With HSE03, we obtain for BaCaTi2O6 (Amm2) a calculated Eg^dir of 3.757 eV. With HSE06@PBE, we obtain for a sheet of BiSbTe3 (-0.75% uniaxial strain in its plane, at right angles to a shortest lattice vector) an E_vac − E_VBM of 5.22 eV. Calculations on CsRbFCl (P4mm) with DFT-PBE yield a calculated Eg^dir of 4.822 eV. With DFT-PBE, we obtain for AuAg (R-3m) a N(E) within ~0.2 eV of EF of 0.290 states/eV per atom and a Fermi velocity averaged over the Fermi surface of 13.19 10⁵ m/s.